Computed values

formula, symmetry, case, functional, remark, result
titanium platinum silicide Ti3Pt2Si, P4/mmm, -, LDA, -, minimum optical phonon frequency ω_min at the Γ point (imaginary modes negative) 69.39 cm^-1
scandium yttrium aluminum nitride Sc2YAlN4, P4mm, using the Sc2InAlN4 cell parameters, r²SCAN, -, minimum optical phonon frequency ω_min at the Γ point (imaginary modes negative) -183.8 cm^-1
FePt2, Immm, -, MACE-MPA-0 (machine-learned potential), -, minimum optical phonon frequency ω_min at the Γ point (imaginary modes negative) 88.46 cm^-1
B8 BaO, -, (11-20)-plane biaxial strain: -1%, HSE06, -, minimum optical phonon frequency ω_min at the Γ point (imaginary modes negative) 79.39 cm^-1
tin iodide SnI2, P3m1, under +1.12% shear between [0001] and [1-100], rVV10, -, minimum optical phonon frequency ω_min at the Γ point (imaginary modes negative) 15.73 cm^-1
hafnium tantalum oxide Hf3TaO, Pm-3m, -, HSE06, -, minimum optical phonon frequency ω_min at the Γ point (imaginary modes negative) 119.1 cm^-1
GeSi8C, R3m, (10-10)-plane biaxial strain: +1%, r²SCAN, -, minimum optical phonon frequency ω_min at the Γ point (imaginary modes negative) 76.11 cm^-1
aluminum gallium oxide Al3GaO4, P1, "ε_[001] = -2.4%, uniaxial", PBEsol, -, minimum optical phonon frequency ω_min at the Γ point (imaginary modes negative) 127.2 cm^-1; ⟨ε_∞⟩ 4.248; n_∞ (orientational average) 2.061
ilmenite-type ZnGeO3, R-3, +3% biaxial strain in the (11-20) plane, PBEsol, doubtful: a label or description may not fit the structure that was computed, minimum optical phonon frequency ω_min at the Γ point (imaginary modes negative) 109.5 cm^-1; ⟨ε_∞⟩ 4.435
As4Se3, R-3m, "ε_[1-100] = +1.5%, uniaxial", rev-vdW-DF2, -, minimum optical phonon frequency ω_min at the Γ point (imaginary modes negative) 36.34 cm^-1
K4LiI5, R-3m, -, PBEsol, -, minimum optical phonon frequency ω_min at the Γ point (imaginary modes negative) 27.29 cm^-1; ⟨ε_∞⟩ 3.163; n_∞ (orientational average) 1.778; signed birefringence (n_ε − n_ω) -0.005
CdAs2PbO6, R3, -, r²SCAN, -, minimum optical phonon frequency ω_min at the Γ point (imaginary modes negative) 57.57 cm^-1
LiZrCu4 intermetallic, F-43m, under +3% shear between [110] and [001], PBEsol, -, minimum optical phonon frequency ω_min at the Γ point (imaginary modes negative) 112.6 cm^-1
strontium oxide SrO2, Cmcm, "ε_[100] = -2%, uniaxial", GAM, -, minimum optical phonon frequency ω_min at the Γ point (imaginary modes negative) 73.93 cm^-1; ⟨ε_∞⟩ 2.783; n_∞ (orientational average) 1.668
yttrium silver selenide YAgSe2, P3m1, -, r²SCAN, -, "minimum optical phonon frequency ω_min at the Γ point (imaginary modes negative) 54.57 cm^-1; Tr(κ_L)/3 at 300 K 0.820 W/m·K; phonon thermal conductivity perpendicular to the c-axis at 300 K 0.971 W/m·K; κ_L along the c axis at 300 K 0.520 W/m·K; mean phonon thermal conductivity κ_ph at 300 K, excluding phonon-isotope scattering 0.822 W/m·K"
Ni3Zn3Si, R-3m, -, HSE06, -, minimum optical phonon frequency ω_min at the Γ point (imaginary modes negative) 60.49 cm^-1